Relaxed structures from a DFT study of the ligand transfer F* + Al(CH3)3 → CH3* + AlF(CH3)2, which hands CH3 to a top Zn atom (originally bonded to 4 F and 1 O) on fluorinated wurtzite ZnO(10-10), with 11.9 F per nm²

They can include metastable forms and reference structures, such as a clean host or a free molecule. Learned potentials proposed many of the starting structures, and made any amorphous part.

A slab (AlC3F32H9O48Zn64), relaxed in r2SCAN+rVV10 with the first 72 atoms held:
157
Lattice="12.232 0 0 -5.4269 10.9622 0 0 0 30" pbc="T T F"
F 7.604 2.604 6
F 3.189 5.344 6
F -1.225 8.085 6
F 6.592 10.825 6
F 5.708 0.108 6.566
F 1.293 2.848 6.566
F 9.11 5.589 6.566
F 4.696 8.329 6.566
Zn 0.763 1.065 7.164
Zn 8.58 3.806 7.164
Zn 4.166 6.546 7.164
Zn -0.249 9.287 7.164
Zn 6.806 1.475 7.353
Zn 2.391 4.216 7.353
Zn -2.023 6.957 7.353
Zn 5.794 9.697 7.353
O 2.419 0.333 7.753
O 10.237 3.073 7.753
O 5.822 5.814 7.753
O 1.407 8.554 7.753
F 8.484 0.379 7.923
F 4.069 3.119 7.923
F -0.345 5.86 7.923
F 7.472 8.6 7.923
O 11.643 0.29 8.563
Zn 10.093 1.431 8.645
O 7.228 3.031 8.563
Zn 5.678 4.171 8.645
O 2.813 5.771 8.563
Zn 1.264 6.912 8.645
O -1.601 8.512 8.563
Zn -3.151 9.652 8.645
Zn 3.641 1.34 8.679
Zn -0.774 4.081 8.679
Zn 7.043 6.822 8.679
Zn 2.629 9.562 8.679
F 5.519 0.695 8.988
F 1.105 3.436 8.988
F 8.922 6.176 8.988
F 4.507 8.917 8.988
Zn 12.2 0.006 10.413
Zn 7.785 2.747 10.413
Zn 3.371 5.487 10.413
Zn -1.044 8.228 10.413
O 9.46 1.704 10.505
O 5.045 4.444 10.505
O 0.63 7.185 10.505
O -3.784 9.925 10.505
O 3.331 1.725 10.573
O -1.083 4.466 10.573
O 6.734 7.206 10.573
O 2.319 9.947 10.573
Zn 6.114 0.017 10.766
Zn 1.699 2.757 10.766
Zn -2.716 5.498 10.766
Zn 5.102 8.238 10.766
Zn 9.171 0.023 11.44
Zn 10.832 2.724 11.447
Zn 4.756 2.763 11.44
Zn 0.342 5.504 11.44
Zn 6.417 5.465 11.447
Zn -4.073 8.244 11.44
Zn 2.002 8.205 11.447
Zn -2.412 10.946 11.447
O 0.27 1.677 11.48
O 6.446 1.766 11.519
O 8.087 4.417 11.48
O 2.031 4.507 11.519
O -2.384 7.247 11.519
O 3.673 7.158 11.48
O -0.742 9.898 11.48
O 5.433 9.988 11.519
O 8.629 0.381 13.298
O 10.287 3.036 13.32
O 4.249 3.11 13.321
Zn 8.618 4.091 13.344
O -0.187 5.83 13.34
O 5.886 5.765 13.313
O 1.457 8.495 13.349
O 7.625 8.555 13.292
Zn -0.201 9.56 13.337
O 2.49 0.285 13.36
Zn 0.808 1.341 13.353
Zn 6.981 1.445 13.374
Zn 2.595 4.172 13.373
Zn 4.229 6.822 13.351
Zn -1.838 6.899 13.369
Zn 6.001 9.65 13.379
Zn 2.927 9.569 14.01
Zn 3.885 1.393 14.116
Zn -0.498 4.073 14.087
Zn 7.271 6.856 14.128
O 5.543 0.352 14.22
O 1.178 3.088 14.22
O 8.961 5.848 14.225
O 4.575 8.574 14.202
O 11.69 0.354 14.332
O 7.243 3.116 14.322
O 2.886 5.822 14.342
O -1.561 8.581 14.341
Zn 10.003 1.347 14.365
Zn 5.55 4.149 14.428
Zn 1.196 6.802 14.414
Zn -3.282 9.56 14.388
F 2.401 10.141 15.834
F -1.278 4.293 15.932
F 6.39 7.051 15.893
Zn 5.983 0.003 16.044
F 3.411 2.03 15.967
Zn 1.55 2.776 16.124
Zn 9.281 5.46 16.089
Zn -0.926 8.261 16.137
Zn 4.807 8.284 16.136
O -4.09 9.571 16.109
Zn 0.165 0.064 16.214
O 9.411 1.667 16.189
Zn 7.919 2.881 16.155
O 0.571 7.016 16.248
O 5.014 4.481 16.268
Zn 3.489 5.687 16.258
F 6.372 1.758 16.832
F 2.006 4.495 16.944
F -2.419 7.172 16.912
F 5.27 10.03 16.923
O 0.262 1.766 16.978
O 3.391 7.423 16.975
O 8.086 4.488 17.095
O -0.082 9.627 17.169
Zn 10.815 2.523 17.375
Zn 1.781 8.4 17.413
Zn 9.111 0.237 17.524
Zn 4.771 2.929 17.493
Zn 6.446 5.362 17.552
Zn 0.209 5.706 17.557
Zn -3.979 8.412 17.579
F 7.152 7.068 18.32
F 4.193 1.337 18.432
F 2.545 9.985 18.373
H -1.73 4.317 18.533
Zn -1.123 10.383 18.621
F -2.767 9.4 18.73
F 9.939 1.483 18.762
F 5.511 4.165 18.794
C -0.664 4.487 18.777
H -0.102 3.547 18.864
F 0.849 7.499 18.992
H -0.711 4.884 19.793
F -0.13 9.749 20.148
H -1.844 7.006 20.507
Al 0.469 8.15 20.64
H 2.881 8.922 20.967
C -1.087 7.164 21.282
C 2.158 8.365 21.57
H -0.842 6.185 21.704
H 2.618 7.405 21.824
H -1.582 7.723 22.083
H 2.039 8.913 22.509

A slab (AlC3F32H9O48Zn64), relaxed in r2SCAN+rVV10 with the first 72 atoms held:
157
Lattice="12.232 0 0 -5.4269 10.9622 0 0 0 30" pbc="T T F"
F 7.604 2.604 6
F 3.189 5.344 6
F -1.225 8.085 6
F 6.592 10.825 6
F 5.708 0.108 6.566
F 1.293 2.848 6.566
F 9.11 5.589 6.566
F 4.696 8.329 6.566
Zn 0.763 1.065 7.164
Zn 8.58 3.806 7.164
Zn 4.166 6.546 7.164
Zn -0.249 9.287 7.164
Zn 6.806 1.475 7.353
Zn 2.391 4.216 7.353
Zn -2.023 6.957 7.353
Zn 5.794 9.697 7.353
O 2.419 0.333 7.753
O 10.237 3.073 7.753
O 5.822 5.814 7.753
O 1.407 8.554 7.753
F 8.484 0.379 7.923
F 4.069 3.119 7.923
F -0.345 5.86 7.923
F 7.472 8.6 7.923
O 11.643 0.29 8.563
Zn 10.093 1.431 8.645
O 7.228 3.031 8.563
Zn 5.678 4.171 8.645
O 2.813 5.771 8.563
Zn 1.264 6.912 8.645
O -1.601 8.512 8.563
Zn -3.151 9.652 8.645
Zn 3.641 1.34 8.679
Zn -0.774 4.081 8.679
Zn 7.043 6.822 8.679
Zn 2.629 9.562 8.679
F 5.519 0.695 8.988
F 1.105 3.436 8.988
F 8.922 6.176 8.988
F 4.507 8.917 8.988
Zn 12.2 0.006 10.413
Zn 7.785 2.747 10.413
Zn 3.371 5.487 10.413
Zn -1.044 8.228 10.413
O 9.46 1.704 10.505
O 5.045 4.444 10.505
O 0.63 7.185 10.505
O -3.784 9.925 10.505
O 3.331 1.725 10.573
O -1.083 4.466 10.573
O 6.734 7.206 10.573
O 2.319 9.947 10.573
Zn 6.114 0.017 10.766
Zn 1.699 2.757 10.766
Zn -2.716 5.498 10.766
Zn 5.102 8.238 10.766
Zn 9.171 0.023 11.44
Zn 10.832 2.724 11.447
Zn 4.756 2.763 11.44
Zn 0.342 5.504 11.44
Zn 6.417 5.465 11.447
Zn -4.073 8.244 11.44
Zn 2.002 8.205 11.447
Zn -2.412 10.946 11.447
O 0.27 1.677 11.48
O 6.446 1.766 11.519
O 8.087 4.417 11.48
O 2.031 4.507 11.519
O -2.384 7.247 11.519
O 3.673 7.158 11.48
O -0.742 9.898 11.48
O 5.433 9.988 11.519
O 2.49 0.293 13.347
O 8.634 0.354 13.311
O 10.289 3.008 13.323
O 4.248 3.152 13.301
Zn 8.615 4.039 13.327
O 5.889 5.796 13.335
Zn 4.202 6.825 13.349
O 1.453 8.481 13.335
O 7.689 8.623 13.316
Zn 0.819 1.346 13.353
Zn 6.993 1.425 13.362
Zn 2.569 4.179 13.382
O -0.178 5.831 13.363
Zn -1.836 6.906 13.384
Zn -0.22 9.536 13.354
Zn 6.01 9.639 13.364
Zn 3.915 1.394 14.032
Zn 7.335 6.87 14.033
Zn 2.884 9.566 14.047
Zn -0.526 4.08 14.1
O 5.558 0.354 14.162
O 1.148 3.1 14.218
O 8.955 5.791 14.165
O 4.558 8.588 14.19
O 11.684 0.347 14.317
O 7.246 3.087 14.332
O 2.854 5.841 14.35
Zn 9.993 1.336 14.368
Zn 5.572 4.135 14.411
O -1.528 8.538 14.379
Zn 1.155 6.844 14.458
Zn -3.2 9.587 14.459
F 3.37 2.091 15.814
F 6.737 7.526 15.817
F -1.351 4.288 15.937
F 2.149 9.948 15.87
Zn 5.826 0.009 16.046
Zn 9.154 5.398 16.044
Zn 1.512 2.821 16.136
Zn 4.914 8.26 16.081
Zn 0.118 0.136 16.169
O 9.357 1.606 16.189
Zn 7.828 2.793 16.188
Zn 3.545 5.614 16.201
O 5.084 4.444 16.271
O 0.658 7.187 16.344
Zn -0.998 8.271 16.335
O -3.814 9.923 16.28
F -2.762 7.249 16.57
F 6.24 1.747 16.892
F 2.072 4.497 16.943
F 5.323 10.024 16.908
O 0.202 1.826 16.969
O 3.675 7.291 17.03
O -0.866 10.034 16.961
O 8.091 4.387 17.151
Zn 10.75 2.59 17.361
Zn 2.083 8.229 17.424
Zn 4.569 2.89 17.467
Zn 8.008 8.358 17.472
Zn 9.151 0.224 17.557
Zn 6.422 5.168 17.683
Zn 0.205 5.877 17.676
Zn -2.461 10.713 17.703
F 3.397 1.576 18.256
F 6.95 6.955 18.259
F 2.654 9.878 18.336
H -1.658 4.36 18.51
F -1.166 7.619 18.491
H -0.011 3.554 18.711
F 9.918 1.52 18.761
F 5.403 3.982 18.83
C -0.586 4.486 18.761
F -3.46 9.503 18.842
F 1.25 7.462 19.089
H 0.267 10.566 19.243
H -0.61 4.764 19.816
Al -0.241 8.106 19.921
C -0.136 10.042 20.112
H -1.132 10.457 20.315
H 0.485 10.32 20.969
H -1.611 6.437 21.325
C -0.646 6.943 21.433
H 0.108 6.167 21.595
H -0.701 7.52 22.36

A slab (CF31H3O48Zn64), relaxed in r2SCAN+rVV10 with the first 72 atoms held:
147
Lattice="12.232 0 0 -5.4269 10.9622 0 0 0 30" pbc="T T F"
F 7.604 2.604 6
F 3.189 5.344 6
F -1.225 8.085 6
F 6.592 10.825 6
F 5.708 0.108 6.566
F 1.293 2.848 6.566
F 9.11 5.589 6.566
F 4.696 8.329 6.566
Zn 0.763 1.065 7.164
Zn 8.58 3.806 7.164
Zn 4.166 6.546 7.164
Zn -0.249 9.287 7.164
Zn 6.806 1.475 7.353
Zn 2.391 4.216 7.353
Zn -2.023 6.957 7.353
Zn 5.794 9.697 7.353
O 2.419 0.333 7.753
O 10.237 3.073 7.753
O 5.822 5.814 7.753
O 1.407 8.554 7.753
F 8.484 0.379 7.923
F 4.069 3.119 7.923
F -0.345 5.86 7.923
F 7.472 8.6 7.923
O 11.643 0.29 8.563
Zn 10.093 1.431 8.645
O 7.228 3.031 8.563
Zn 5.678 4.171 8.645
O 2.813 5.771 8.563
Zn 1.264 6.912 8.645
O -1.601 8.512 8.563
Zn -3.151 9.652 8.645
Zn 3.641 1.34 8.679
Zn -0.774 4.081 8.679
Zn 7.043 6.822 8.679
Zn 2.629 9.562 8.679
F 5.519 0.695 8.988
F 1.105 3.436 8.988
F 8.922 6.176 8.988
F 4.507 8.917 8.988
Zn 12.2 0.006 10.413
Zn 7.785 2.747 10.413
Zn 3.371 5.487 10.413
Zn -1.044 8.228 10.413
O 9.46 1.704 10.505
O 5.045 4.444 10.505
O 0.63 7.185 10.505
O -3.784 9.925 10.505
O 3.331 1.725 10.573
O -1.083 4.466 10.573
O 6.734 7.206 10.573
O 2.319 9.947 10.573
Zn 6.114 0.017 10.766
Zn 1.699 2.757 10.766
Zn -2.716 5.498 10.766
Zn 5.102 8.238 10.766
Zn 9.171 0.023 11.44
Zn 10.832 2.724 11.447
Zn 4.756 2.763 11.44
Zn 0.342 5.504 11.44
Zn 6.417 5.465 11.447
Zn -4.073 8.244 11.44
Zn 2.002 8.205 11.447
Zn -2.412 10.946 11.447
O 0.27 1.677 11.48
O 6.446 1.766 11.519
O 8.087 4.417 11.48
O 2.031 4.507 11.519
O -2.384 7.247 11.519
O 3.673 7.158 11.48
O -0.742 9.898 11.48
O 5.433 9.988 11.519
O 2.489 0.303 13.343
O 8.634 0.358 13.304
O 10.279 3.011 13.312
O 4.249 3.139 13.305
Zn 8.616 4.063 13.343
O 5.893 5.792 13.339
Zn 4.203 6.819 13.349
O 1.456 8.483 13.342
O 7.675 8.62 13.309
Zn -0.207 9.547 13.347
Zn 0.811 1.35 13.353
Zn 6.98 1.414 13.375
Zn 2.571 4.166 13.378
O -0.177 5.833 13.35
Zn -1.831 6.899 13.373
Zn 6 9.645 13.365
Zn 7.335 6.864 14.037
Zn 3.916 1.391 14.057
Zn -0.533 4.084 14.087
Zn 2.891 9.569 14.054
O 5.55 0.341 14.213
O 1.141 3.101 14.217
O 8.97 5.817 14.211
O 4.561 8.579 14.187
O 11.687 0.347 14.329
O 7.246 3.089 14.323
O 2.862 5.825 14.344
O -1.554 8.555 14.347
Zn 9.989 1.343 14.37
Zn 5.57 4.129 14.416
Zn -3.227 9.6 14.428
Zn 1.169 6.826 14.457
F 3.329 2.08 15.831
F 6.776 7.554 15.823
F -1.365 4.236 15.896
F 2.241 10.079 15.861
Zn 1.467 2.828 16.134
Zn 9.237 5.434 16.095
Zn 4.913 8.251 16.078
Zn 0.425 10.923 16.103
Zn 0.125 0.118 16.182
O 9.357 1.604 16.192
Zn 7.848 2.809 16.178
Zn 3.511 5.597 16.211
Zn -0.91 8.273 16.203
O 5.053 4.427 16.27
O 0.638 7.132 16.315
O -3.785 9.906 16.274
F -2.553 7.21 16.845
F 6.252 1.741 16.871
F 5.319 10.014 16.893
O 0.21 1.799 17.007
F 1.996 4.515 16.958
O 3.684 7.276 17.021
O 8.067 4.426 17.106
O -0.774 9.926 17.074
Zn 10.735 2.512 17.407
Zn 9.079 0.159 17.5
Zn 4.587 2.864 17.46
Zn 8.031 8.329 17.461
Zn 2.074 8.098 17.59
Zn 6.4 5.169 17.669
Zn -2.422 10.66 17.669
Zn 0.242 5.825 17.759
F 3.495 1.489 18.259
H -1.858 4.358 18.332
F 6.948 6.95 18.252
F 2.577 9.834 18.337
C -0.829 4.504 18.711
F 9.871 1.401 18.756
H -0.242 3.575 18.771
F 5.415 3.962 18.823
F -3.388 9.435 18.824
F 1.191 7.077 18.927
H -0.982 4.8 19.751
